First-principles data

Compound, Symmetry, Theory, Average electron effective mass [m₀]
SrGa2GeO6, C2/c, DFT-r2SCAN, 0.38
AuRbI3, "C2/m, #12", r2SCAN+rVV10, 0.24
ZrVO4, I41/a, r2SCAN+U, 2.00
Bi2Ag5F12, "C2/m, #12", DFT-r2SCAN, 7.00